Crystal; Space group; Case; Theory; Remark; Result
α-Al2O3; R-3c, rhombohedral; Pt at an interstitial site, charge -1, spin 1/2, about C1 symmetry, nucleus: O with 3 Al at 1.81 to 1.99 Å and 1 Pt at 2.15 Å, 2.15 Å from the atom with the most spin; DD-PBE0 on HSE06 geometries; this charge is never the stable one; "¹⁷O hyperfine coupling (Axx + Ayy + Azz)/3 -120 MHz; ¹⁷O dipolar hyperfine coupling T (A∥ = a_iso + 2T) -26.3 MHz; electric quadrupole interaction constant eQV_zz/h of O-17 2.76 MHz; net spin within the atom's Voronoi cell 0.152 electrons"
monoclinic ZrO2; P21/c; Ta on Zr's site next to a vacancy of O, charge 0, spin 1/2, on the O site with 4 Zr at a mean 2.21 Å, about C1 symmetry, nucleus: O with 1 Ta at 2.04 Å and 2 Zr at 2.07 to 2.15 Å, 2.04 Å from the atom with the most spin; r2SCAN on HSE06 geometries; in a test radical the isotropic part was over 25% off the all-electron value; "¹⁷O hyperfine coupling (Axx + Ayy + Azz)/3 -4.29 MHz; ¹⁷O dipolar hyperfine coupling T (A∥ = a_iso + 2T) -4.18 MHz"
monoclinic HfO2; P21/c, monoclinic; defect pair of a Si dopant on a Hf site and Cu at an interstitial site, charge 0, spin 1/2, about C1 symmetry, nucleus: O with 1 Si at 1.64 Å and 2 Hf at 2.08 to 2.19 Å, 3.1 Å from the atom with the most spin; DFT-HSE06; -; "¹⁷O hyperfine coupling (Axx + Ayy + Azz)/3 -38.1 MHz; ¹⁷O dipolar hyperfine coupling T (A∥ = a_iso + 2T) -5.49 MHz; electric quadrupole interaction constant eQV_zz/h of O-17 -2.73 MHz; ηQ 0.81; net spin within the atom's Voronoi cell 0.033 electrons; local s-channel spin population (PAW-sphere projection) 0.004 electrons"
HfZrO4; Pc; La on Zr's site next to Ti on Hf's site, polar orthorhombic phase, Hf and Zr in alternate (001) planes, charge 0, spin 1/2, about C1 symmetry, nucleus: O with 2 Zr at 2.05 to 2.18 Å and 1 Hf at 2.11 Å, 2.62 Å from the atom with the most spin; DD-PBE0 on HSE06 geometries; a lower, rearranged state exists; "¹⁷O hyperfine coupling (Axx + Ayy + Azz)/3 -6.44 MHz; ¹⁷O dipolar hyperfine coupling T (A∥ = a_iso + 2T) -7.77 MHz; net spin within the atom's Voronoi cell 0.045 electrons"